Calculated properties

1. trigonal ordered Sn0.25Ge0.625Si0.125 (P3m1), under uniaxial strain of +2.25% in the [0001] direction: LDA ΔE vs. the undeformed cell 5.006 meV atom⁻¹, uniaxial stress (+ tensile, − compressive) 2.906 GPa
2. Sr2FeTaO6 (P4/mmm): LAK DOS near E_F (about ±0.2 eV) 0.105 states/eV per atom, spin polarization P close to the Fermi level -62.45 %, largest on-site spin moment 4.140 μ_B
3. monoclinic MnZnSe2 (manganese zinc selenide) (C2/m), biaxially strained by +2% in the (001) plane, cell otherwise fixed: LDA net magnetization 0.00 μ_B/atom
4. half-Heusler yttrium palladium bismuthide, under uniaxial strain of +3% in the [110] direction, other dimensions fixed: PBE (remark: without LO-TO splitting) ω_max(Γ) 146 cm^-1
5. orthorhombic Al3AsSb2 (Imm2): PBEsol (remark: doubtful) direction-averaged optical dielectric constant 11.60, n_∞ (orientational average) 3.405
6. HfSeO, 2D form, biaxial strain ε_∥ = +1%: PBEsol mean nearest-neighbour (NN) spacing 2.303 angstrom, height difference Δz between the highest and lowest atoms 2.506 angstrom, d_min(Hf–first shell) 2.138 angstrom, maximum distance from Hf to its first-shell neighbors 2.138 angstrom
7. LaNbO4 (P-4m2), on the lattice of LuNbO4: PBE orientationally averaged effective hole mass (harmonic average) 1.272 m_0
8. orthorhombic HfMoSi2 (hafnium molybdenum silicide) (Pmm2): SevenNet-l3i5 (machine-learned potential) (remark: doubtful: it relaxed to a cell whose proportions differ from the given one's by over 8%) volume 16.4 A^3/atom